Hf4N3 (R3m), (10-11) facet | r²SCAN (remark: on the first side of (10−11), next to Hf) | energy barrier for N2 dissociation from the molecularly adsorbed state (r²SCAN): 0.51 eV | r2SCAN energy of N2 fragments coadsorbed on neighboring sites: -6.76 eV
Fe4Pt (I4/m), (100) facet | r²SCAN (remark: on (100), next to Fe) | energy barrier for N2 dissociation from the molecularly adsorbed state (r²SCAN): 1.31 eV | r²SCAN barrier height E_b for dissociative chemisorption of gaseous N2: 0.78 eV | r2SCAN TS energy for N2 dissociation relative to the gas-phase molecule and clean surface: 0.779 eV
Th4GeAs3 (Pm-3m), (100) facet | r²SCAN (remark: on the Th2GeAs side of (100), next to Ge and Th) | energy barrier for N2 dissociation from the molecularly adsorbed state (r²SCAN): 0.91 eV | r²SCAN barrier height E_b for dissociative chemisorption of gaseous N2: 0.57 eV | r2SCAN energy of N2 fragments coadsorbed on neighboring sites: -1.20 eV | r2SCAN TS energy for N2 dissociation relative to the gas-phase molecule and clean surface: 0.566 eV
Ba2PtAu (Amm2), (001) facet | r²SCAN (remark: on the second side of (001), next to Ba and Pt) | energy barrier for N2 dissociation from the molecularly adsorbed state (r²SCAN): 2.51 eV | r²SCAN barrier height E_b for dissociative chemisorption of gaseous N2: 2.34 eV | r2SCAN energy of N2 fragments coadsorbed on neighboring sites: 1.38 eV | r2SCAN TS energy for N2 dissociation relative to the gas-phase molecule and clean surface: 2.336 eV
Nb5Mo (C2/m), (010) facet | r²SCAN (remark: on (010), next to Nb) | energy barrier for N2 dissociation from the molecularly adsorbed state (r²SCAN): 0.91 eV | r2SCAN TS energy for N2 dissociation relative to the gas-phase molecule and clean surface: -2.131 eV | r2SCAN energy of N2 fragments coadsorbed on neighboring sites: -4.68 eV
Sc6In2O (Fm-3m), (100) facet | r²SCAN (remark: on the Sc4O side of (100), next to Sc) | energy barrier for N2 dissociation from the molecularly adsorbed state (r²SCAN): 0.76 eV | r2SCAN energy of N2 fragments coadsorbed on neighboring sites: -8.19 eV
Fe5Si3 (P63/mcm), (0001) surface | r²SCAN (remark: on (0001), next to Fe and Si) | energy barrier for N2 dissociation from the molecularly adsorbed state (r²SCAN): 2.33 eV | r²SCAN barrier height E_b for dissociative chemisorption of gaseous N2: 1.49 eV | r2SCAN TS energy for N2 dissociation relative to the gas-phase molecule and clean surface: 1.492 eV
EuCu2Al3 (P6/mmm), (10-10) facet | r²SCAN (remark: on the EuAl side of (10−10), next to Al and Eu) | energy barrier for N2 dissociation from the molecularly adsorbed state (r²SCAN): 0.49 eV | r²SCAN barrier height E_b for dissociative chemisorption of gaseous N2: 0.19 eV | r2SCAN TS energy for N2 dissociation relative to the gas-phase molecule and clean surface: 0.193 eV
CrB-type YGe, (010) facet | r²SCAN (remark: on (010), next to Ge and Y) | energy barrier for N2 dissociation from the molecularly adsorbed state (r²SCAN): 1.94 eV | r²SCAN barrier height E_b for dissociative chemisorption of gaseous N2: 1.10 eV | r2SCAN energy of N2 fragments coadsorbed on neighboring sites: -0.97 eV | r2SCAN TS energy for N2 dissociation relative to the gas-phase molecule and clean surface: 1.100 eV